Simulation summary

| crystal | space group | theory | result |
|---|---|---|---|
| KV2TeO8 | C2/m, No. 12 | r²SCAN | K 3p PDOS per atom integrated over occupied states 6.0; barycentre of the filled part of the K 3p band referenced to the Fermi energy -13.12 eV; V 3d PDOS per atom integrated over occupied states 2.9; barycentre of the filled part of the V 3d band referenced to the Fermi energy -5.08 eV; Te 5s PDOS per atom integrated over occupied states 1.0; barycentre of the filled part of the Te 5s band referenced to the Fermi energy -10.10 eV |
| CaHfGeO5 | C2/c | r²SCAN | O 2p PDOS per atom integrated over occupied states 5.1; band center ε_2p − E_VBM of occupied O states -2.05 eV |
| CsBiCuF6 | P1, No. 1 | r2SCAN+U | Cs 5p PDOS per atom integrated over occupied states 6.0; band center ε_5p − E_VBM of occupied Cs states -5.16 eV; Bi 6s PDOS per atom integrated over occupied states 1.8; band center ε_6s − E_VBM of occupied Bi states -7.18 eV; Bi 6p PDOS per atom integrated over occupied states 1.0; band center ε_6p − E_VBM of occupied Bi states -3.53 eV |
| VCrIrPt | Pmmm | r²SCAN | V 3d PDOS per atom integrated over occupied states 3.8; barycentre of the filled part of the V 3d band referenced to the Fermi energy -2.02 eV; Cr 3d PDOS per atom integrated over occupied states 5.0; barycentre of the filled part of the Cr 3d band referenced to the Fermi energy -2.03 eV; Ir 5d PDOS per atom integrated over occupied states 8.0; barycentre of the filled part of the Ir 5d band referenced to the Fermi energy -3.24 eV |
| NaLiTe | Pnma, No. 62 | r2SCAN+rVV10 | Te 5s PDOS per atom integrated over occupied states 1.8; band center ε_5s − E_VBM of occupied Te states -9.81 eV; Te 5p PDOS per atom integrated over occupied states 5.3; band center ε_5p − E_VBM of occupied Te states -1.36 eV |
| Sc3Ag2Zn4 | C2/m, No. 12 | r²SCAN | Sc 3d PDOS per atom integrated over occupied states 2.1; barycentre of the filled part of the Sc 3d band referenced to the Fermi energy -1.70 eV; Ag 4d PDOS per atom integrated over occupied states 9.8; barycentre of the filled part of the Ag 4d band referenced to the Fermi energy -5.31 eV; Zn 3d PDOS per atom integrated over occupied states 10; barycentre of the filled part of the Zn 3d band referenced to the Fermi energy -7.34 eV |
| ZnNi2O4 | P1, No. 1 | r2SCAN+U | Zn 3d PDOS per atom integrated over occupied states 9.9; band center ε_3d − E_VBM of occupied Zn states -5.24 eV; Ni 3d PDOS per atom integrated over occupied states 8.1; band center ε_3d − E_VBM of occupied Ni states -3.76 eV; O 2p PDOS per atom integrated over occupied states 5.1; band center ε_2p − E_VBM of occupied O states -3.92 eV |
| Cs2Pa3OsO12 | R-3m | r²SCAN | Cs 5p PDOS per atom integrated over occupied states 6.0; barycentre of the filled part of the Cs 5p band referenced to the Fermi energy -8.18 eV; Pa 6d PDOS per atom integrated over occupied states 1.6; barycentre of the filled part of the Pa 6d band referenced to the Fermi energy -4.03 eV; Pa 5f PDOS per atom integrated over occupied states 1.5; barycentre of the filled part of the Pa 5f band referenced to the Fermi energy -2.84 eV |
| K4CaUSi4O14 | P-4n2, No. 118 | r²SCAN | K 3p PDOS per atom integrated over occupied states 6.0; band center ε_3p − E_VBM of occupied K states -11.80 eV; U 6d PDOS per atom integrated over occupied states 1.8; band center ε_6d − E_VBM of occupied U states -3.39 eV; U 5f PDOS per atom integrated over occupied states 2.5; band center ε_5f − E_VBM of occupied U states -1.93 eV |
| Rh6InGa5 | Cmmm, No. 65 | r²SCAN | Rh 4d PDOS per atom integrated over occupied states 8.4; barycentre of the filled part of the Rh 4d band referenced to the Fermi energy -3.17 eV; In 5s PDOS per atom integrated over occupied states 0.9; barycentre of the filled part of the In 5s band referenced to the Fermi energy -7.73 eV; In 5p PDOS per atom integrated over occupied states 2.0; barycentre of the filled part of the In 5p band referenced to the Fermi energy -5.00 eV |
| SbAs3 | Pmm2, No. 25 | r²SCAN | Sb 5s PDOS per atom integrated over occupied states 1.8; barycentre of the filled part of the Sb 5s band referenced to the Fermi energy -9.34 eV; Sb 5p PDOS per atom integrated over occupied states 2.9; barycentre of the filled part of the Sb 5p band referenced to the Fermi energy -3.94 eV; As 4s PDOS per atom integrated over occupied states 1.8; barycentre of the filled part of the As 4s band referenced to the Fermi energy -11.02 eV |
| Ba6AsP2N | P21/c | r2SCAN+rVV10 | Ba 5p PDOS per atom integrated over occupied states 6.0; band center ε_5p − E_VBM of occupied Ba states -13.13 eV; As 4s PDOS per atom integrated over occupied states 1.8; band center ε_4s − E_VBM of occupied As states -8.68 eV; As 4p PDOS per atom integrated over occupied states 4.8; band center ε_4p − E_VBM of occupied As states -0.78 eV |
| MgAu12In3 | P4/mmm | r²SCAN | Au 5d PDOS per atom integrated over occupied states 9.7; barycentre of the filled part of the Au 5d band referenced to the Fermi energy -4.75 eV; In 5s PDOS per atom integrated over occupied states 1.4; barycentre of the filled part of the In 5s band referenced to the Fermi energy -6.21 eV; In 5p PDOS per atom integrated over occupied states 2.4; barycentre of the filled part of the In 5p band referenced to the Fermi energy -4.25 eV |
| CaScRh4 | F-43m | r²SCAN | Sc 3d PDOS per atom integrated over occupied states 1.7; barycentre of the filled part of the Sc 3d band referenced to the Fermi energy -2.09 eV; Rh 4d PDOS per atom integrated over occupied states 8.4; barycentre of the filled part of the Rh 4d band referenced to the Fermi energy -2.48 eV |
| C16H17ClO6 | C2, No. 5 | r2SCAN+rVV10 | Cl 3p PDOS per atom integrated over occupied states 5.1; band center ε_3p − E_VBM of occupied Cl states -2.08 eV |
| AuAsTe2 | P2 | r2SCAN+rVV10 | Te 5s PDOS per atom integrated over occupied states 1.8; band center ε_5s − E_VBM of occupied Te states -11.46 eV; Te 5p PDOS per atom integrated over occupied states 4.2; band center ε_5p − E_VBM of occupied Te states -3.03 eV |